DFT-HSE06 predicts that Li6O2Te (space group Fd-3m, No. 227) has a theoretical band gap of 4.18 eV. DFT-r2SCAN gives CoTaSi (space group F-43m, No. 216) an enthalpy of formation of -0.61 eV/atom. r²SCAN+U gives RbMoO5PCl (space group P4/nmm, No. 129) a free energy of adsorption ΔG_ads of OH of 1.08 eV, an overpotential for water oxidation to O₂ of 1.01 V, a free energy change from *OH to *O of 2.24 eV and an abs(ΔG_O* − ΔG_OH* − 1.6 eV) of 0.64 eV. r²SCAN+rVV10 gives RbNa2Al4Hf6N13 (space group P-3m1) an incompressibility of 161 GPa. DFT-r2SCAN predicts that Bi2W6Ta7 (space group P4/mmm, No. 123) has a net spin moment of 0.00 μB/atom. r²SCAN+U gives Co8OsO32S7 (space group Pm, No. 6) an incompressibility of 78 GPa. HSE06 (on a learned potential's structures, which DFT didn't relax again where its forces were small, with any size correction from that potential's own relaxations, and in HSE06's lattice) gives double perovskite TaScBa2O6 (space group Fm-3m, No. 225) (ion: H, by: interstitial, directions: 3) a HSE06 hydrogen interstitial migration energy for three-dimensional diffusion of 0.50 eV. r²SCAN+rVV10 gives InSiS3 (space group R-3, No. 148) a G-modulus of 21 GPa and an elastic modulus (E) of 53 GPa.